DFT results

According to PBEsol, Ti5MoFe6 (space group Immm) (+3.6% uniaxial strain along [100], other dimensions held) has a magnetic moment of 0.13 Bohr magnetons per atom.
At the OFR2 level, trigonal Al<sub>3</sub>As<sub>2</sub>InP<sub>2</sub> (space group P3m1) shows a directionally averaged hole effective mass (harmonic mean) of 0.332 mₑ.
At the r2SCAN level, trigonal Cd<sub>3</sub>Hg<sub>2</sub>Se<sub>6</sub>Zn (space group P3m1) (remark: without LO-TO splitting) shows a maximum zone-center phonon frequency (no LO-TO splitting) of 220 1/cm.
According to HSE12, monoclinic BiCu<sub>4</sub>In<sub>3</sub> (space group Cm) has a theoretical E<sub>g</sub> of 0.00 eV.
According to r2SCANh, tetragonal O<sub>6</sub>PbSn<sub>2</sub>Sr (space group I-42m) (+3% biaxial strain in the (100) plane) has an onset energy of strong light absorption (abs. coeff. 10/μm) of 4.312 eV, a R at 589 nm of 13.55 %, an index of refraction n for 589 nm light of 2.165, an extinction coefficient k at 589 nm of 0.000, an index of refraction n for 193 nm light of 2.273 and an extinction coefficient k at 193 nm of 1.074.
According to PBEsol, rhombohedral CGeSi<sub>6</sub> (space group R3m) has an atomic volume of 18.0 A^3/atom.
At the PBEsol level, tetragonal As<sub>4</sub>Ca<sub>2</sub>HgMg (space group I-4m2) shows an atomic volume of 21.8 A^3/atom.
At the BEEF-vdW level, Cu2CdSnTe4 (space group Aem2) shows an E<sub>form</sub> of -0.17 eV atom⁻¹.